Calculated properties

HSE06 predicts that an Al substitutional on Zn in InGaZnO4 (indium gallium zinc oxide) (space group P2/m, no. 10) (ordered cation arrangement, most stable geometry at each charge q) (remark: not checked against measurements) has a change in defect formation energy at -1.5% volumetric strain under hydrostatic deformation, charge state +1, Fermi level at the VBM of -49 meV, a change in defect formation energy at +1.5% volumetric strain under hydrostatic deformation, charge state +1, Fermi level at the VBM of 44 meV, a strain-induced shift in formation energy under -2% in-plane biaxial strain on (001), q = +1, E_F = E_VBM of -287 meV, a strain-induced shift in formation energy under +2% in-plane biaxial strain on (001), q = +1, E_F = E_VBM of 205 meV, a ΔE^f (q = +1, E_F = E_v, σ ∥ [100], ε = -1%) of -41 meV and a ΔE^f (q = +1, E_F = E_v, σ ∥ [100], ε = +1%) of 38 meV. TASK on r2SCAN geometries gives the 3C polytype of SiC (F-43m) with tin substituting for 3.7% of the silicon at a dopant density of 1.8×10²¹ cm⁻³ (periodic charge-neutral doping, pristine r2SCAN lattice constants, SOC not included) (remark: not checked against measurements) a ΔE_V on doping (host-core aligned) of 0.061 eV, an unfolded spectral weight of the valence band maximum of 88 %, a Sn-projected weight of the valence-band edge of 5.3 %, a shift of the conduction band minimum on doping, referenced to the host atomic cores of 0.018 eV, a retained spectral weight at the conduction band minimum (CBM) of 98 % and a Sn character at the bottom of the conduction band of 4.9 %. ωB97X-D3(BJ) predicts that the gas-phase protolysis RhCl3 + HCOOH → Rh(HCOO)Cl2 + HCl (remark: a ground state's spin is unsure) has a length of the reacting Rh–Cl bond in the first reactant of 2.16 Å, a Mayer bond order (MBO) of the reactive Rh–Cl bond in the first reactant of 1.09 and a Hirshfeld charge of Rh in the first reactant of 0.47 e. transition-state theory on ωB97M-V//r2SCAN+rVV10 gives tetraisopropoxohafnium adsorbed on a full inhibitor layer of bis(dimethylamino)dimethylsilane (bound by SiMe2(NMe2)2 + H* → SiC4H12N* + C2H7N; 2.1 per nm²), less one molecule per cell, on amorphous SiO2 with 4.1 OH/nm² (1.45 nm² periodic slab model) (remark: not checked against measurements; crowded by its periodic images; one patch of a glass that a learned potential made; the reference layer relaxed to a lower form; the slab has a lower form; with estimated vibrations) an Arrhenius activation energy E_a,des for desorption of the intact molecule, T = 250 °C of 1.21 eV, a lg(k_des/s⁻¹), molecular desorption, T = 150 °C of 5.5, a lg(k_des/s⁻¹), molecular desorption, T = 250 °C of 8.2 and a lg(k_des/s⁻¹), molecular desorption, T = 350 °C of 10.1. PBE0-D3(BJ) on r2SCAN+rVV10 geometries predicts that the reaction Al-O + H2O → Al-OH + H-O of one molecule with one Al-O bond in non-crystalline MgAl2O4 (at a typical 1.78 Å bond making Al–O–Al angles of 112° and 117°, target Al bonded to 4 O, leaving O to 3 Al) (remark: barely checked against measurements; a learned potential made the glass; other bonds change too; probably about 0.2 eV too low, to judge by coupled cluster on molecules; the search is unsure in glasses with a metal; the attacked bond doesn't fully break; a higher saddle may lie on the way) has an E_TS (vs. free gas + empty glass) of 1.40 eV. r2SCAN on r2SCAN+rVV10 geometries predicts that Al in place of Hf at the head-to-tail 90° domain wall on (011) in polar orthorhombic (Pca21) HfO2 (a twin that exchanges b and c, by the operation (a,c,b), charge -1, defect at (0, 0, 0) of the non-polar parent's cell, one defect per 74 Å² of wall) (remark: not checked against measurements; the periodic cell distorts the wall's potential step; uncorrected for its images' field, which can attract the wall) has a magnitude of the defect energy difference between the two domains of 0.001 eV. transition-state theory on rev-vdW-DF2//r2SCAN+rVV10 gives the reaction [C5H4N]* + Hf(OtBu)4 → OtBu* + [C5H4N]Hf(OtBu)3* (Hf(OtBu)4 = tetrakis(tert-butoxo)hafnium) at a full inhibitor layer of pyridine (bound by pyridine → C5H4N* + ½ H2; 4.7 per nm²), less one molecule per cell, on bare (110) face of tungsten (A = 1.48 nm², P = 10 Pa) (remark: not checked against measurements; from a constrained structure, not a true saddle; the final products' energy is unknown; with estimated vibrations) a log10(net TOF / s⁻¹) at 150 °C, without competing reactions of -42.9, a log10(net TOF / s⁻¹) at 250 °C, without competing reactions of -36.2 and a log10(net TOF / s⁻¹) at 350 °C, without competing reactions of -31.5. ωB97M-V//ωB97X-D3(BJ) predicts that the gas-phase ion-pair dissociation e⁻ + CoO(OH) → Co(OH)⁺ + O⁻ + e⁻ (remark: not checked against measurements; unsure, as CCSD(T) disagrees) has a thermochemical onset at 0 K of 10.68 eV. r2SCAN ΔSCF on r2SCAN+rVV10 geometries gives a C atom (in C2F3O2; bonded to 2 O and C) of the adsorbed product of the step OH* + CF3COOH → O2CCF3* + H2O on hydroxylated anatase TiO2(001), with 4.7 terminal OH per nm² (coverage 0.78 per nm²) (remark: not checked against measurements; the real surface's full reconstruction is left out; the product may have lower forms) a C 1s BE shift due to initial-state effects (ref. C bound to 2 O and C in CF3COOH vapour) of 0.03 eV. r2SCAN+rVV10 predicts that Ir5 cluster on Cu(111) (most stable three-dimensional or standing geometry) has a minimum Ir-Ir interatomic distance in the cluster of 2.43 Å, a closest contact with a surface Cu atom of 2.50 Å, a sum of the Bader charges of the cluster atoms of -0.62 e, a net Hirshfeld spin moment of the cluster of 3.7 μ_B and an E_adh, frozen free-cluster reference (positive = bound) of 10.36 eV. harmonic transition-state theory on rev-vdW-DF2 predicts that the reaction CH2C(CH2)OH* → CH2C(CH2)O* + H* on Ir(111) (remark: this method missed its lab check on barriers) has a log10 k_fwd (s⁻¹) at 200 °C of 9.7, a log10 k_fwd (s⁻¹) at 300 °C of 10.1, a log10 k_fwd (s⁻¹) at 400 °C of 10.5 and a log₁₀(k_−1/s⁻¹), reverse step, per site with θ = 1 for each reacting adsorbate, T = 300 °C of 6.1. transition-state theory on r2SCAN+rVV10 predicts that bis(ethylcyclopentadienyl)ruthenium adsorbed on a full inhibitor layer of trimethylamine (bound by NMe3 → C3H8N* + ½ H2; 3.2 per nm²) on bare (0001) face of ruthenium (1.57 nm² periodic slab model) (remark: not checked against measurements; with estimated vibrations) has an Arrhenius activation energy E_a,des for desorption of the intact molecule, T = 250 °C of 0.72 eV, a log10 of the attempt frequency for molecular desorption in s⁻¹ at 250 °C of 18.2, a lg(k_des/s⁻¹), molecular desorption, T = 150 °C of 9.6, a lg(k_des/s⁻¹), molecular desorption, T = 250 °C of 11.3 and a lg(k_des/s⁻¹), molecular desorption, T = 350 °C of 12.4.